Simulation summary

AlB3N4 in Pm by GW (G₀W₀@PBE) => calculated smallest direct gap 4.772 eV
Ta2W2S4Te3Se, nanosheet by DFT-LDA (remark: doubtful: it includes the strain energy of another functional's geometry) => enthalpy of formation -0.6 eV per atom
Bi2TiScO6 in Amm2 by DFT (PBEsol) => calculated E_gap 0.0 eV
Pd in Fm-3m, at 4.5 GPa by PBE+SOC => average DOS within approximately ±0.2 eV of the Fermi level 2.069 states/eV per atom, mean Fermi velocity ⟨vF⟩ 2.891 10⁵ m/s